{"formula": "interstitial Cl near the interface of HfO2/SiO2 on Si(001) (model 2)", "case": "1.7 Å into the amorphous SiO2 from interface 4, the lower (001) face of Si against SiO2, bonded to 1 Si at charge +1, bonded to 1 Hf + 1 Si at charge -1", "xc": "TASK", "remark": "one site in one model; its rebonding leaves an atom further out short of a bond; not converged with the cell's size; the same calculation in HSE06 missed its lab check", "transition level above valence band of Si (+1/0) [eV]": 0.11}
{"formula": "H-decorated O vacancy close to the interface of HfO2 on Si(001)", "case": "6.5 Å into amorphous HfO2 from interface 1, the upper Si(001) face against HfO2", "xc": "HSE", "remark": "one site in one model; a metastable level; the passivant doesn't stay bonded at the defect; an unsure charge correction; its depth differs with its charge; this method missed its lab check", "transition level above valence band of Si (+3/+2) [eV]": 0.78}